Calculated properties

- CuAu-type AIS: evGW0@r2SCAN computed band gap Eg 1.3 eV; vs experimental value: AgInS2 (tetragonal chalcopyrite, I-42d): band gap = 1.87 eV
- RbTlAu2I4 (rubidium thallium gold iodide) [I222]: GGA-PBEsol cell volume per atom 38 A^3/atom